Computed values

rhombohedral Bi2Te3 (R-3m), interstitial Au
functional: DD-RSH-CAM
remark: a charge may not be stable; a lower state may be missing; spin-orbit coupling matters here, and is left out; less sure for a partly filled d or f shell; this method missed its lab check
(+1/−1) transition level above the valence band: 0.67 eV
(+1/−1) transition level below the conduction band: 0.03 eV

4H-SiC (P63mc), interstitial Ru, 4H polytype, charge +1, spin 1/2, about Cs symmetry, nucleus: Si with 4 C at 1.84 to 1.88 Å, 4.01 Å from the atom with the most spin
functional: r2SCAN on HSE06 geometries
remark: the isotropic part lacks core polarization
isotropic part of the ²⁹Si hyperfine tensor: -69.9 MHz
A_dip(²⁹Si) (A∥ = A_iso + 2A_dip): -6.02 MHz

wurtzite AlN (P63mc), Zr on Al's site next to a vacancy of N, charge -2, atom: Zr with 4 N at 2.16 to 2.89 Å and 3 Al at 2.70 to 2.78 Å, part of the defect
functional: HSE06 ΔSCF on r2SCAN geometries
remark: such values missed their lab check, which had only other elements
Zr 3d binding energy minus that of zirconium substituting for aluminum in charge state +1: -4.32 eV

Si dangling bond (backed by two N and one O) with Al in place of the Si near the interface of SiO2 on Si3N4, 0.7 Å into the amorphous Si3N4 from interface 2
functional: hybrid DFT (HSE06)
remark: one site in one model; shallow levels aren't counted; includes a wider rearrangement of the stack
energetically favored charge state with the Fermi level at the top of the valence band of amorphous Si3N4: 0.00 e
stable charge q with the Fermi energy at the amorphous Si3N4 conduction-band edge: -1 e

monoclinic ZrO2, substitutional F on the O site neighboring substitutional Sr on the Zr site, charge 0, spin 1/2, on the O site with 3 Zr at a mean 2.09 Å, about C1 symmetry, nucleus: Zr with 7 O at 1.99 to 2.37 Å, 2.12 Å from the atom with the most spin
functional: DD-PBE0 on HSE06 geometries
remark: this charge is never the stable one; the isotropic part is numerically unsure by about 3 MHz; the isotropic part lacks core polarization
isotropic hyperfine parameter a for zirconium-91: 13.5 MHz

TiCl4 adsorbed on Si-terminated C54-TiSi2(111) precovered with 8.8 CH3 per nm², 1.36 nm² cell
functional: optB88-vdW//rev-vdW-DF2
remark: the same calculation in rev-vdW-DF2 missed its lab check on clean surfaces; the surface itself rearranges; an adsorbed state may be short-lived; may include a further rebuilding of the surface
ΔE_ads (negative for stable adsorption): -0.68 eV

V (Im-3m), interstitial F, most stable site, F next to 6 V, F taken from HF with release of H2
functional: r2SCAN+rVV10 on rescaled r2SCAN geometries
remark: not checked against measurements; run without spin, though r2SCAN would give the crystal moments
dissolution energy neglecting zero-point vibrations: 0.23 eV
ΔE_sol (with r2SCAN ZPE correction): 0.18 eV

fluorine-passivated Si(100)-2×1 surface with one fluorine atom on each dimer atom, etch step (*Si)2(*SiF)SiF → the surface without it + SiF2(g) (SiF2 leaving, with its neighbour's F; biaxially strained by +2%), 1.23 nm² cell
functional: r2SCAN+rVV10
remark: not checked against measurements; for the first to leave a perfect terrace
E(adsorbed products) − E(reactants), before desorption: 4.77 eV

polar o-Hf0.75Zr0.25O2 with 6.25% of the cations replaced by Ge, stress-free, one quasi-random Hf23Zr7Ge2O64 cell, uniform polarization reversal through the tetragonal structure
functional: r2SCAN+rVV10
remark: this method missed its lab check; real films switch at far lower fields
intrinsic switching field from the maximum slope of the energy path, forward: 9.8 MV/cm
backward intrinsic coercive field (maximum-slope estimate from the switching path): 11.3 MV/cm

cubic Sc2O3 (Ia-3), F on O's site next to N on O's site, charge 0, atom: N with 4 Sc at 2.03 to 2.10 Å, part of the defect
functional: r2SCAN ΔSCF
remark: such values missed their lab check
N 1s binding energy minus that of nitrogen substituting for oxygen in charge state -1: 0.35 eV
initial-state component of the N 1s XPS chemical shift, referenced to nitrogen substituting for oxygen in the -1 charge state: 0.34 eV
final-state contribution to the N 1s core-level shift relative to N on the O site in charge state -1: 0.01 eV

gas-phase dissociative electron attachment e⁻ + SbCl2(NEt2) → SbCl(NEt2) + Cl⁻
functional: ωB97M-V//ωB97X-D3(BJ)
remark: not checked against measurements
thermodynamic threshold (T = 0 K): -0.11 eV

cubic AlMo3 (Pm-3n), substitutional Pd on the Mo site, rich limits set by the pure elements or spontaneous vacancies, ignoring other compounds
functional: optB86b-vdW on r2SCAN geometries
remark: not checked against measurements
heat of solution of bulk palladium at the Mo-rich limit: 0.85 eV
heat of solution of bulk palladium at the Al-rich limit: 0.55 eV

a shorted capacitor of tetragonal (P42/nmc) Hf0.5Zr0.5O2 (100) between O-ended RuO2(100) electrodes, 8 cation planes thick, ordered alloy, clamped to the polar phase's lattice, pseudocubic indices, fourfold axis in the plane along the polar phase's long axis, rutile RuO2 strained to fit the film, abrupt single-domain model
functional: PBEsol with a finer k-mesh on r2SCAN+rVV10 geometries
remark: the same calculation in HSE06 missed its lab check; an electrode reconstructed
electron barrier height averaged over both interfaces: 2.46 eV
hole injection barrier averaged over the top and bottom electrodes: 1.75 eV

cubic Rh (Fm-3m), cleavage through a sheet of S on Rh sites in the (111) plane, 4.0 S per nm² or 1 per 4 primitive cells of the plane, neutral cell, cut between atomic planes 2.19 Å apart
functional: r2SCAN+rVV10 on r2SCAN geometries
remark: the same calculation in r2SCAN missed its lab check; r2SCAN probably overstates the clean faces' magnetism
E_seg per S atom (bulk → relaxed cleavage surface, negative values weaken cohesion): -1.75 eV
relative change in relaxed W_sep vs. the pure crystal: -21.1 %

amorphous In-Ga-Zn oxide (In:Ga:Zn = 2:1:3), O atom (bonded to 1 In and 2 Zn; 2.86 Å from the defect) at interstitial H (charge -1; as H on metal; nearest metals Zn at 1.7 Å, In at 1.8 Å, Zn at 2.7 Å, Zn at 2.8 Å and Zn at 3.0 Å)
functional: HSE06 on r2SCAN geometries
remark: such values missed their lab check; a learned potential made the glass; usually not the lowest form at this charge; includes a lasting rearrangement of the glass
¹⁷O quadrupolar coupling constant C_Q: 3.85 MHz

hexagonal NbSi2 (P6_222), Pd diffusing by the vacancy mechanism, on Nb's site, paired with a vacancy of Nb, rich limits set by the pure elements or spontaneous vacancies, ignoring other compounds
functional: PBEsol on r2SCAN geometries
remark: the same calculation in r2SCAN missed its lab check; an upper bound; diffusion in real samples may be far faster
Q with thermal equilibrium vacancies (Nb-rich limit): 8.44 eV
Q with thermal equilibrium vacancies (Si-rich limit): 6.47 eV